## Ba3Hf2NpO9 [#164]
r2SCAN results
Hf–O nearest-neighbor distance: 2.07 Å
Np–O nearest-neighbor distance: 2.22 Å
Ba–O nearest-neighbor distance: 2.98 Å

## La4GaNTe [Cmcm]
r2SCAN+rVV10 results
mean Bader atomic volume of lanthanum: 25.3 Å³
mean Bader atomic volume of gallium: 40.2 Å³
mean Bader atomic volume of nitrogen: 14.4 Å³
mean Bader atomic volume of tellurium: 42.1 Å³

## MnMo2S2Se4 [#9]
r2SCAN+rVV10 results
b-axis electron effective mass: 2.2 mₑ
electron effective mass along the c axis: 2.6 mₑ
electron effective mass m* parallel to the reciprocal axis a*: 11 mₑ

## AlMoP [#107]
r2SCAN results
Mo-4d N(EF) per eV per Mo atom: 0.19
Al-3p N(EF) per eV per Al atom: 0.014
P-3p N(EF) per eV per P atom: 0.024